Calculated properties

Task: estimate the HSE06 result for the (100) surface of MgPtPd4 (Cmmm) (5.9 Å film).
Answer: computed electronic band gap 0.00 eV

Task: estimate the PBEsol result for a neutral Hf vacancy (VHf) (site 2 of 3) in ordered Hf2.5Zr0.5CN2 (P-3m1, #164) (36-atom supercell).
Answer: N(E) within ~0.4 eV of E_F 0.226 states/eV per atom

Task: estimate the MS-PBEl result for a substitutional Cu impurity at the Ni site (CuNi) (site 3 of 4) in PdNi7 (R-3m, #166) (14.3% Cu doping).
Answer: N(E) within ~0.4 eV of E_F 0.906 states/eV per atom, electron spin polarization in an energy window around E_F -63.27 %, total spin moment m_s of the cell 4.637 μB and largest atomic spin magnetic moment 0.894 μB

Task: estimate the r2SCAN+SOC result for the (11-20) SrGa5 surface (P6/mmm, #191) (d_slab = 11.4 Å) (remark: doubtful).
Answer: N(E) within ~0.2 eV of E_F 0.447 states/eV per atom

Q: What does HSE06 give for the (110) CsPSSe2 surface (Immm, #71) (d_slab = 11.4 Å)?
A: The E_surf is 0.05 J m⁻².

Task: estimate the HSE06 result for the (11-20) CaNiO3 surface (R-3c, #167) (d_slab = 8.0 Å).
Answer: ionization potential 7.41 eV

Q: What does r2SCAN+SOC give for a neutral V vacancy (site 2 of 5) in V11Ir (C2/m) (24-atom cell, V-rich) (remark: doubtful: it includes the strain energy of another functional's geometry)?
A: The ΔE_f is 3.09 eV.

Q: What does HSE06 give for a substitutional Te impurity at the Pb site (TePb) (site 1 of 2) in Pb3O4 (red lead) (Pbam, #55) (16.7% Te doping)?
A: The cell parameter a is 7.147 Å, the b is 9.954 Å, the lattice constant c is 3.555 Å, the average distance from the dopant site to its 6 nearest neighbors is 2.281 Å and the relative change in mean atomic volume is 3.453 %.